First-principles data

[r²SCAN] cesium hexafluorosilicate in Fm-3m, #225: centre of the filled Cs p states = -4.03 eV, height of the F p band's lower edge above the Cs p band's upper edge = -1.54 eV
[r²SCAN] CsF5Hf in P4/mmm, #123: centre of the filled Cs p states = -3.78 eV, height of the F p band's lower edge above the Cs p band's upper edge = -1.04 eV
[r²SCAN] cesium hexafluorozirconate in P-3m1, #164: centre of the filled Cs p states = -3.82 eV, empty range of energy above the Cs p band = 1.25 eV
[r²SCAN] ordered Cs0.5Li0.5F in C2/c, #15: centre of the filled Cs p states = -4.90 eV, height of the F p band's lower edge above the Cs p band's upper edge = 2.69 eV
[r²SCAN] cesium hexafluorohafnate in Fm-3m, #225: centre of the filled Cs p states = -3.90 eV